Calculated properties

amorphous InGaZnO4 with 6.9 OH per nm², band of the O-H stretch of hydrogen-bonded OH bonded to two Zn (one mode per cell) at the reacting site before the step O-H* + O-SiH2(NHtBu)* → (O)2SiH2* + tBuNH2 (earlier: SiH2(NHtBu)2 binds at O-H and loses NHtBu as tBuNH2), 1.2 nm² cell | DFT (PBEsol) (remark: such values missed their lab check in r2SCAN+rVV10; one small patch, and a learned potential made the glass) | ω_harm 3456 cm-1
Te1 Zn1 in #216, P_Te–Al_Zn complex, charge 0, C3v symmetry, further mode above the host's phonon bands: the only one calculated, largest on a Zn with 4 Te as neighbours | DFT (r2SCAN) (remark: the defect has a further local mode, which wasn't calculated; further local modes may be missing) | harmonic vibrational wavenumber 231 cm-1
CuAu-I ordered InGaAs2, H_i–V_Ga complex, In and Ga in alternate (001) planes (the real alloy is mostly random), charge -2, Cs symmetry, local vibrational mode: the highest of 3, mainly a stretch of As-H | DFT (r2SCAN) | harmonic vibrational wavenumber 2174 cm-1 | vibrational wavenumber in the harmonic approximation using a cell with 64 sites and a single k point 2207 cm-1 | harmonic wavenumber with deuterium substituted for the hydrogen atom of the defect 1548 cm-1
α-cristobalite SiO2(101) with 4.9 single silanols per nm², band of the rock of CH3 bonded to Si (the highest in wavenumber of 3 such; 3 modes per cell) at the reacting site before the step O-SiMe3* + Si2Cl6 → O-Si(SiCl3)Cl2* + SiMe3Cl (earlier: SiMe3(NMe2) binds at O-H and loses NMe2 as HNMe2; SiCl3 = trichlorosilyl), 1.6 nm² cell | r²SCAN+rVV10 (remark: such values missed their lab check in r2SCAN+rVV10) | mean harmonic wavenumber weighted by IR intensity 856 cm-1 | harmonic frequency of the deuterated isotopologue (D replacing H) 751 cm-1